First-principles data

DFT (r2SCAN) predicts that neutral V_K in cubic CrNaK2F6 (Fm-3m) (30-atom host supercell) has a total magnetic moment per cell of 8 μ_B and a max. atomic spin moment ms of 2.437 μ_B.
r2SCAN+rVV10 gives O substituting for F (site 1 of 2) in NaCoF3 (Cmcm) (1 in 18) a total magnetic moment per cell of 19 μ_B and a max. atomic spin moment ms of 2.804 μ_B.
DFT-PBEsol gives neutral Li_i in trigonal LuY3La2O9 (P3m1) (45-atom host supercell) a total magnetic moment per cell of 1 μ_B and a max. atomic spin moment ms of 0.043 μ_B.
DFT (LDA) predicts that a vanadium substitutional on silicon in thortveitite (Sc2Si2O7) (C2/m) (substituted fraction x = 1/8) has a total magnetic moment per cell of 1 μ_B and a max. atomic spin moment ms of 0.848 μ_B.
DFT (r2SCAN) predicts that neutral Cd_Te (site 3 of 3) in trigonal HgCdSTe (P3m1) (36-atom host supercell) has a total magnetic moment per cell of 0.000 μ_B and a max. atomic spin moment ms of 0.000 μ_B.
rVV10 predicts that Sn_In (site 4 of 4) in orthorhombic In4Se3S (Pmm2) (substituted fraction x = 1/16) (remark: doubtful: the moment doesn't fit the electron count, so bands are partly filled on this k-mesh) has a total magnetic moment per cell of 0.556 μ_B and a max. atomic spin moment ms of 0.063 μ_B.
DFT (LDA) gives neutral V_K in hexagonal CuKS (P63/mmc) (24-atom host supercell) (remark: doubtful) a total magnetic moment per cell of 0.002 μ_B and a max. atomic spin moment ms of 0.000 μ_B.
optPBE-vdW predicts that Cr_Sn in Sn2La2O7 pyrochlore (substituted fraction x = 1/8) has a total magnetic moment per cell of 2 μ_B and a max. atomic spin moment ms of 1.918 μ_B.
DFT (r2SCAN) gives Zn_Co (4-fold site) in tetragonal Co2YP2 (P4/nmm) (substituted fraction x = 1/16) (remark: doubtful) a total magnetic moment per cell of 4.504 μ_B.
DFT-PBEsol predicts that neutral V_Sn in rhombohedral WSn3Cd3O12 (R3) (38-atom host supercell) has a total magnetic moment per cell of 4 μ_B and a max. atomic spin moment ms of 0.528 μ_B.
vdW-DF-cx gives C_O (4-fold site) in orthorhombic VMgO3 (Cmcm) (substituted fraction x = 1/18) a total magnetic moment per cell of 3.999 μ_B and a max. atomic spin moment ms of 0.974 μ_B.
DFT (LDA) gives Se-site Re in beta-indium(II) selenide (P6₃/mmc) (Re doping level: 25%) (remark: doubtful) a total magnetic moment per cell of 0.004 μ_B and a max. atomic spin moment ms of 0.001 μ_B.